Calculations on the reaction Sc(N(CH3)2)3(g) + SiH4(g) → ScSi(s) + CH3NCH2(g) + 2 HCN(g) + 7/2 H2(g) + 2 CH4(g) with RPBE//rev-vdW-DF2 (remark: this method missed its lab check, putting depositions too far uphill) yield a reaction energy without zero-point or thermal corrections of 2.18 eV, a reaction free energy at 200 °C with each gas at 1 bar of -2.60 eV, a reaction free energy at 300 °C with each gas at 1 bar of -3.45 eV and a reaction free energy at 400 °C with each gas at 1 bar of -4.31 eV. With ωB97M-V//ωB97X-D3(BJ), we obtain for the gas-phase dissociative ionization e⁻ + MgCl(NEtMe) → Mg(NEtMe) + Cl⁺ + 2 e⁻ (remark: not checked against measurements) a thermochemical threshold at 0 K of 17.96 eV.